Computed values

BiSbSe2Te [P2/m], sheet, 1 layer; HSE06@PBE; electron affinity χ: 4.47 eV
LaNiAlSb (100) [Pmn21], 8.5 Å slab; DFT-PBE (remark: doubtful); work function Φ: 3.80 eV
AuCu5 (001) [P2/m], 19.3 Å slab; DFT-PBE; work function Φ: 4.77 eV
filled skutterudite LaFe4Sb12, Si-for-Sb substitution (Si(Sb)), doped with 4.17% silicon; DFT-PBE (remark: doubtful); N(E) within ~0.4 eV of EF: 0.444 states/eV per atom; spin polarisation of the electronic states near the Fermi level: -48.67 %
AlAs, C-for-As substitution (C(As)), 1 out of 16; DFT (r2SCAN); calculated largest Eg near the Fermi energy: 1.616 eV; calculated highest occupied to lowest unoccupied eigenvalue gap: 0.000 eV; vs expt.: undoped AlAs (F-43m): band gap 2.16 eV (298 K)
Mg2La12InPb [P1]; PET-OMat-S (machine-learned potential); bulk modulus: 31 GPa
SnSiGeO6 [P1]; DFT (r2SCAN); calculated largest Eg near the Fermi energy: 3.599 eV; calculated highest occupied to lowest unoccupied eigenvalue gap: 3.599 eV
Ga3Te2Se [Cm]; r²SCAN+D3(BJ); orientationally averaged effective hole mass (harmonic average): 0.371 m_e
Sn2Sc2Te5 [Cm]; PW91 (remark: doubtful: it includes the strain energy of another functional's geometry); E_f: -0.76 eV/atom
monoclinic LaTaO4 [P21/c], neutral vacant O site (Va(O)) (site 3 of 4), 24 atoms per supercell, pure elements as reference; vdW-DF-cx (remark: doubtful: it includes the strain energy of another functional's geometry); E_form: 6.83 eV
B20 NiSi [P213]; DFT (LDA); N(E) within ~0.2 eV of EF: 0.324 states/eV per atom
GeBiSbTe4 [R3m], two-dimensional structure, 1L; hybrid DFT (HSE06); calculated band-gap energy: 0.60 eV; vs expt.: bulk GeBiSbTe4 (trigonal, R-3m): band gap 0.2 eV